First-principles data

DFT (PBEsol) predicts that MnSn₂TaO₈ (space group Immm) has an energy relative to the Cmmm ordering of 11.70 meV per atom, a Poisson's ratio (Voigt–Reuss–Hill average) of 0.346, a polycrystalline P-wave velocity of 6.183 km/s, a transverse sound velocity vt of the polycrystalline aggregate of 3.003 km/s and a Debye temperature derived from elastic moduli of 443.5 K.